Simulation summary

rev-vdW-DF2 gives interstitial fluorine just below the tungsten (110) surface (adsorbate density 5.3 F nm⁻² (3/cell), lowest-energy subsurface position of the weakest-bound atom for depths down to 2.15 Å, remaining adsorbates on the surface) a F vibrational frequency (lowest of three modes, frozen lattice) of 168 cm-1, an intermediate frequency among the three frozen-host vibrational modes of the fluorine atom of 310 cm-1 and a wavenumber ν̃ of the highest of three localised fluorine vibrations in a static lattice of 483 cm-1.

rev-vdW-DF2 predicts that interstitial F in the subsurface of Al/Ni-terminated NiAl(110) (F coverage of 1.4 atoms/nm², most favorable site at most 2.15 Å beneath the surface) has a F vibrational frequency (lowest of three modes, frozen lattice) of 214 cm-1, an intermediate frequency among the three frozen-host vibrational modes of the fluorine atom of 264 cm-1 and a wavenumber ν̃ of the highest of three localised fluorine vibrations in a static lattice of 394 cm-1.

rev-vdW-DF2 gives F/Rh(111) (weakest-bound of 6 F_ads per cell (10.6 nm⁻²), lowest-energy site, the rest coadsorbed) a F vibrational frequency (lowest of three modes, frozen lattice) of 99 cm-1, an intermediate frequency among the three frozen-host vibrational modes of the fluorine atom of 106 cm-1 and a wavenumber ν̃ of the highest of three localised fluorine vibrations in a static lattice of 521 cm-1.